Fe3Co2PtNi6 (Pm) / EAM (force field) (remark: doubtful: it relaxed to a cell whose proportions differ from the given one's by over 8%) / bulk elastic modulus: 171 GPa
Zr2TiS6 (P-3m1), neutral Ti vacancy, 36-atom cell / r²SCAN+D3(BJ) / average nearest-neighbor outward relaxation at the defect site: 0.033 Å / largest displacement of a host atom: 0.113 Å